Computed values

Calculations on the sublimation of crystalline Dy(C5H5)2Cl as intact molecules (chain structure, space group P212121, 4 formula units per primitive cell) with r2SCAN+rVV10//rev-vdW-DF2 (remark: the same calculation in rev-vdW-DF2 missed its lab check on differences between like compounds) yield a static sublimation energy (no vibrations) of 186.2 kJ/mol and a sublimation enthalpy at 298 K of 179.5 kJ/mol.
Calculations on solid Fe(C9H11O)(C5H5) (C9H11O has SMILES CCCC([O-])=C1C=CC=C1) (molecular solid, space group P212121, 4 formula units in the primitive cell) with rev-vdW-DF2 (remark: this method missed its lab check on differences between like compounds; this functional's sublimation energies depend on the pseudopotentials) yield a static sublimation energy (no vibrations) of 114.5 kJ/mol, a sublimation enthalpy at 298 K of 109.3 kJ/mol, an energy to separate the crystal into unrelaxed molecules of 120.2 kJ/mol and an energy change of a free molecule on relaxing from its shape in the crystal of -5.7 kJ/mol.
With PBE0-D4//rev-vdW-DF2, we obtain for solid Fe2(C3H6Se2)(CO)6 (C3H6Se2 has SMILES [Se-]CCC[Se-]) (molecular crystal, space group P21, 2 formula units per primitive cell, an ordered model of a disordered crystal) (remark: the same calculation in rev-vdW-DF2 missed its lab check on differences between like compounds) a static sublimation energy (no vibrations) of 102.4 kJ/mol, a sublimation enthalpy at 298 K of 97.7 kJ/mol and a D4 dispersion part of the static sublimation energy of 112.2 kJ/mol.
With r2SCAN+rVV10//rev-vdW-DF2, we obtain for solid Ni(hfac)2(MeCN)2 (molecular crystal, space group Cmce, 2 formula units per primitive cell) (remark: the same calculation in rev-vdW-DF2 missed its lab check on differences between like compounds) a static sublimation energy (no vibrations) of 194.7 kJ/mol and a sublimation enthalpy at 298 K (estimated as the static energy minus 2RT) of 189.8 kJ/mol.